RPBE run on face-centered cubic Rh, Pd–vacancy pair moving on the Rh sublattice, path: the lowest for long-range travel (remark: a rival form or path lies close; the same calculation in PBEsol missed its lab check) finished: migration volume (positive if pressure raises the barrier) = 3.1 Å^3, biaxial strain sensitivity of the activation energy for migration, (111) plane, tension positive, signed minimum over orientations = -83 meV/%, dE_m/dε for in-plane biaxial strain, (111) plane (ε > 0 in tension, max. over orientations) = -57 meV/%, min. dE_m/dε over orientations (uniaxial stress ∥ [100], tensile ε > 0) = -120 meV/%, highest change in migration barrier per unit tensile strain over all orientations, uniaxial stress along [100] = 36 meV/%